| crystal | system | functional | remark | result |
|---|---|---|---|---|
| bare Mo(110) | reaction Ru(tmm)(CO)3 → C7H5O3Ru* + H* (by C-H scission; Ru(tmm)(CO)3 = tricarbonyl(trimethylenemethane)ruthenium), 1.12 nm² cell | r²SCAN+rVV10 | - | C-H distance at the transition state (a bond that the reaction breaks) 1.61 Å; lower bound on the transition state's imaginary frequency 1085 cm-1; zero-point correction to the transition-state energy (relative to the separated reactants) -0.35 eV |
| clean TiN (100) facet | reaction SiMe2(NMe2)2 → C6H17N2Si* + H* (by C-H scission, on the surface's metal atoms; SiMe2(NMe2)2 = bis(dimethylamino)dimethylsilane), 1.16 nm² supercell | r²SCAN+rVV10 | - | C-H distance at the transition state (a bond that the reaction breaks) 1.66 Å; lower bound on the transition state's imaginary frequency 986 cm-1 |
| pristine Ru(0001) | reaction SiH3(nBu) → C4H11Si* + H* (by C-H scission; SiH3(nBu) = butylsilane), 1.01 nm² supercell | r²SCAN+rVV10 | other bonds change too | C-H distance at the transition state (a bond that the reaction breaks) 1.63 Å; lower bound on the transition state's imaginary frequency 894 cm-1 |
| pristine W(110) | reaction PhNMe2 → C8H10N* + H* (by C-H scission; PhNMe2 = N,N-dimethylaniline), 1.13 nm² supercell | r²SCAN+rVV10 | - | C-H distance at the transition state (a bond that the reaction breaks) 1.44 Å; lower bound on the transition state's imaginary frequency 1092 cm-1; zero-point correction to the transition-state energy (relative to the separated reactants) -0.26 eV |